P on Si's site near the interface of SiO2 on Si0.75Ge0.25(001) strained to Si, 1.1 Å from interface 1 in a-SiO2, coordinated by 4 O | DFT-HSE06 (remark: one site in one model; this method missed its lab check) | a_iso (73Ge, atom with the most spin, q = 0): -88.8 MHz